HSEsol+SOC run on TiVMo2N4 (P3m1, #156) finished: computed energy gap = 0.00 eV
SevenNet-0 (machine-learned potential) run on HfZr2Se3Te3 (P3m1), neutral Te vacancy (site 2 of 3), 36-atom cell, from the pure elements (remark: doubtful: it includes the strain energy of another functional's geometry) finished: formation enthalpy = 1.98 eV
PBEsol run on Rb3KNa2Bi2 (P3m1, #156), Sn-on-Bi substitution (Sn_Bi) (site 1 of 2), 1 out of 8 (remark: doubtful: the moment doesn't fit the electron count, so bands are partly filled on this k-mesh) finished: total spin magnetic moment of the cell = 1.25 Bohr magnetons, maximum local spin moment = 0.452 Bohr magnetons
r2SCAN run on Mn2GeSe4 (I-42m, #121) (remark: not the ground state) finished: unit-cell parameter a = 6.011 Å, c lattice constant = 10.43 Å, density = 4.394 g/cm³, avg. NN distance r_NN = 2.422 Å, shortest interatomic contact = 2.371 Å [experiment: Mn2GeSe4 (orthorhombic): density = 5.062 g/cm³ (X-ray density from lattice parameters)]
BLYP run on CoPt3Ni3, (010) film, thickness t ≈ 7 Å (ordered-cell indices), Ru substitution at the outermost Pt sites finished: mean density of states in a window of roughly ±0.2 eV centred on E_F = 1.434 states/eV per atom, spin polarisation in the vicinity of the Fermi level = -52.15 %, maximum local spin moment = 1.929 Bohr magnetons
PBEsol run on TaW2Mo (Fm-3m, #225), neutral Ta vacancy (V_Ta), 32-atom supercell, elemental reference states finished: formation enthalpy = 4.53 eV
r2SCAN run on MgGa2GeO6 (C2/c, #15) finished: average volume per atom = 11.8 Å³ per atom
LDA run on TiNi2CuAl2 (Amm2, #38) (remark: doubtful: it includes the strain energy of another functional's geometry) finished: formation energy from the elements = -0.44 eV atom⁻¹
r2SCAN+rVV10 run on Y3Sc3RhPbSi (P-6, #174) (remark: doubtful: it includes the strain energy of another functional's geometry) finished: enthalpy of mixing ΔH_mix from the P-62m end members Y3Sc3RhSi2 and Y3Sc3RhPb2 = 5.489 meV atom⁻¹
r2SCAN+D3(BJ) run on RhTe6Br3 (R-3c, #167), Se-on-Br substitution (Se_Br), 1 out of 12 finished: unit-cell parameter a = 14.76 Å, c lattice constant = 9.806 Å, average bond length at the dopant site (2 nearest neighbors) = 2.635 Å, relative change in volume per atom = -0.474 %
HSE06 run on Ba2MgH6(111) slab (Fm-3m, #225), slab thickness = 18.4 Å finished: slab thickness between the outermost nuclei = 16.06 Å, shortest interatomic contact = 1.912 Å
r2SCAN run on ZrV3Mo2N6 (P3m1, #156) finished: mean density of states in a window of roughly ±0.4 eV centred on E_F = 0.517 states/eV per atom